Computed values

Formula  System  Functional  Remark  Maximum of the proposed path's energy profile (separately adsorbed products set to zero) [eV]  Highest energy on the proposed pathway, relative to the vapor-phase reactant [eV]
decomposition of surface-bound O$_{3}$ to surface-bound O$_{2}$ and O on Ru(0001) already carrying 5.9 O adatoms per nm²  surface cell area 1.02 nm²  rev-vdW-DF2  this method missed its lab check on clean surfaces' barriers; no saddle, as the path falls straight to the products; a reactant or product has no intact minimum  2.50  -3.15